Calculated properties

Co at the Σ19 (331) symmetric tilt grain boundary about [1$\bar{1}$0] in fcc Cu, 0.9 solute atoms per nm² / r²SCAN (remark: this method missed its lab check; the solute's site lies off the boundary plane) / E$_{seg}$ at the most stable site (reference: most stable site in bulk Cu, negative = bound) 0.00 eV